Calculated properties

Q: What does rev-vdW-DF2 give for the reaction Ru(PhEt)(chd)* → Ru(chd)* + PhEt* on Ru(10-11) (PhEt: ethylbenzene, chd: 1,3-cyclohexadiene) (remark: this method missed its lab check; the path may rise further; only an estimate, as no saddle converged)?
A: The activation barrier relative to the adsorbed reactant is 0.84 eV and the saddle-point energy with respect to the gaseous reactant is -1.32 eV.

Q: What does r2SCAN+rVV10//rev-vdW-DF2 give for the reaction MoHCp2* → MoH(Cp)* + (Cp)* on Mo(111) (remark: the same calculation in rev-vdW-DF2 missed its lab check; the barrier may be too low, as DFT didn't follow the whole path; the barrier may be far too high, as the path may not begin at the reactant's lowest pose)?
A: The activation barrier relative to the adsorbed reactant is 0.71 eV.